{"formula": "diffusion of the interstitial O along the (111) twin boundary in MnP-type NiSi", "xc": "RPBE", "remark": "not checked against measurements", "E_m along [1-10] [eV]": 1.85, "migration barrier in the plane, perpendicular to [1-10] [eV]": 1.85}